Simulation summary

Na4SSe(101) [P4/mmm, #123] (3.8 Å film) was studied in PBE+D3(BJ) (remark: doubtful: it includes the strain energy of another functional's geometry), where its surface energy equals 0.4 J/m².
In experiments on Fe (δ, Im-3m), the mean surface energy is 2.22 J/m² (high temperature, near melting point). bcc iron(110) (17.7 Å film) was studied in MACE-MPA-0 (machine-learned potential), where its surface energy equals 2.3 J/m².
PdPb2(101) [I4/mcm, #140] (9.1 Å film) was studied in DFT-LDA (remark: doubtful: it includes the strain energy of another functional's geometry), where its surface energy equals 0.8 J/m².
Within r2SCAN meta-GGA, chalcopyrite zinc tin arsenide(110) [I-42d, #122] (10.3 Å film) is found to have a surface energy of 0.7 J/m².
Within r2SCAN+rVV10, Ga2In3As5(11-20) [R3m, #160] (8.4 Å film) (remark: doubtful: it includes the strain energy of another functional's geometry) is found to have a surface energy of 0.7 J/m².
Within DFT (PBE), MgZnF4(010) [Cmmm, #65] (13.5 Å film) is found to have a surface energy of 0.5 J/m².
zirconium titanate(100) [I-4m2, #119] (7.8 Å film) was studied in SevenNet-l3i5 (machine-learned potential), where its surface energy equals 0.6 J/m².
Within DFT (PBEsol), the (101) surface of SrNi2Ge2 [I4/mmm] (3.8 Å film) is found to have a surface energy of 1.1 J/m².
ScHfCu2(110) [P4/mmm, #123] (6.8 Å film) was studied in DFT (PBEsol), where its surface energy equals 1.7 J/m².
Within DFT-LDA, the (010) surface of TaNbAsP [Imm2] (10.2 Å film) (remark: doubtful: it includes the strain energy of another functional's geometry) is found to have a surface energy of 2.9 J/m².
Within DFT (PBEsol), pyrite cobalt disulfide(001) (8.1 Å film) is found to have a surface energy of 0.5 J/m².
Within PBE+D3(BJ), MgZn3O4(010) [Cm, #8] (6.5 Å film) (remark: doubtful: it includes the strain energy of another functional's geometry) is found to have a surface energy of 1.4 J/m².